KAuC2 [P42/mmc], +2.4% biaxial strain in the (001) plane, other dimensions held by r2SCAN+rVV10 => calculated band gap 2.34 eV
Hf₂TiN₂ [R3̄m, No. 166], constrained to the Hf₂ZrN₂ lattice by PBEsol => resistivity times mean free path, ρλ (along c) 20.46 10⁻¹⁶ Ω m²